First-principles data

Q: What does DFT (PBEsol) give for a neutral Cu vacancy defect in BaIrRhCu [R3m, #160] (32-atom cell)?
A: The mean radial shift ⟨Δr⟩ of the defect's first neighbours (negative if inward) is -0.024 Å and the maximum atomic displacement in the host lattice is 0.160 Å.